First-principles data

formula  system  functional  remark  result
excess fluorine atom in a-TiN  averaged over structural models  r2SCAN  not checked against measurements; a cell of the glass isn't fully settled; a learned potential made the glass  zero-point correction to the activation energy of permeation (from F2 gas) 0.03 eV
excess fluorine atom in a-TaN  averaged over structural models  r2SCAN  not checked against measurements; an unconverged hop may be higher; leaves out a cell with no converged saddle; a learned potential made the glass  zero-point correction to the activation energy of permeation (from F2 gas) 0.03 eV; zero-point correction to the activation energy of diffusion 0.00 eV